SiSb (space group R3m) | LDA | c33: 37.20 GPa | c44: 18.29 GPa | polycrystalline Poisson's ratio ν (Hill average): 0.241
Pb2STe (space group P4/mmm) | r²SCAN | c33: 123.2 GPa | c44: 16.13 GPa | polycrystalline Poisson's ratio ν (Hill average): 0.256 | longitudinal sound velocity v_l (polycrystalline): 3.336 km s⁻¹ | polycrystalline transverse sound velocity: 1.912 km s⁻¹ | Debye temperature (elastic): 201.0 K
rhombohedral CuVF₆ (space group R-3) | GGA-PBEsol | c33: 77.47 GPa | c44: 28.13 GPa | polycrystalline Poisson's ratio ν (Hill average): 0.191 | longitudinal sound velocity v_l (polycrystalline): 3.773 km s⁻¹ | polycrystalline transverse sound velocity: 2.332 km s⁻¹ | Debye temperature (elastic): 333.6 K
trigonal ScPbIO₆ (space group P312), fixed GaPbIO₆ cell | GGA-PBEsol | c33: 126.6 GPa | c44: 44.28 GPa | polycrystalline Poisson's ratio ν (Hill average): 0.362 | longitudinal sound velocity v_l (polycrystalline): 5.150 km s⁻¹ | polycrystalline transverse sound velocity: 2.396 km s⁻¹ | Debye temperature (elastic): 334.5 K
tetragonal TiTa₄Mn₅ (space group P4/mmm) | r²SCAN | c33: 467.1 GPa | c44: 85.02 GPa | polycrystalline Poisson's ratio ν (Hill average): 0.293 | longitudinal sound velocity v_l (polycrystalline): 5.596 km s⁻¹ | polycrystalline transverse sound velocity: 3.027 km s⁻¹ | Debye temperature (elastic): 418.3 K
hexagonal Au₅Pt (space group P-62m) | r²SCAN | c33: 217.8 GPa | c44: 21.26 GPa | polycrystalline Poisson's ratio ν (Hill average): 0.422 | longitudinal sound velocity v_l (polycrystalline): 3.278 km s⁻¹ | polycrystalline transverse sound velocity: 1.201 km s⁻¹ | Debye temperature (elastic): 157.5 K
tetragonal CoPtNi₂Si₄ (space group I4mm) | r²SCAN | c33: 229.7 GPa | c44: 59.02 GPa | polycrystalline Poisson's ratio ν (Hill average): 0.328 | longitudinal sound velocity v_l (polycrystalline): 5.607 km s⁻¹ | polycrystalline transverse sound velocity: 2.840 km s⁻¹ | Debye temperature (elastic): 414.1 K
V3Ta2Al (space group P4/mmm), on the lattice of V3W2Al | HSE | c33: 332.4 GPa | c44: 38.26 GPa | polycrystalline Poisson's ratio ν (Hill average): 0.392 | longitudinal sound velocity v_l (polycrystalline): 5.321 km s⁻¹ | polycrystalline transverse sound velocity: 2.244 km s⁻¹ | Debye temperature (elastic): 311.5 K
tetragonal BaCaTe₂ (space group P4/mmm), fixed BaSrTe₂ cell | r²SCAN | c33: 60.88 GPa | c44: 14.64 GPa | polycrystalline Poisson's ratio ν (Hill average): 0.214 | longitudinal sound velocity v_l (polycrystalline): 3.400 km s⁻¹ | polycrystalline transverse sound velocity: 2.050 km s⁻¹ | Debye temperature (elastic): 195.6 K
hexagonal Nb₄InSnC₂ (space group P-6m2) | r²SCAN | c33: 264.7 GPa | c44: 107.1 GPa | polycrystalline Poisson's ratio ν (Hill average): 0.270 | longitudinal sound velocity v_l (polycrystalline): 5.884 km s⁻¹ | polycrystalline transverse sound velocity: 3.302 km s⁻¹ | Debye temperature (elastic): 435.4 K
hexagonal Sc₂CuAgO₄ (space group P-6m2) | HSE | c33: 362.8 GPa | c44: 15.63 GPa | polycrystalline Poisson's ratio ν (Hill average): 0.355
tetragonal CaLiGa₃ (space group I-4m2) | HSE | c33: 86.49 GPa | c44: 30.80 GPa | polycrystalline Poisson's ratio ν (Hill average): 0.239 | longitudinal sound velocity v_l (polycrystalline): 4.609 km s⁻¹ | polycrystalline transverse sound velocity: 2.700 km s⁻¹ | Debye temperature (elastic): 329.9 K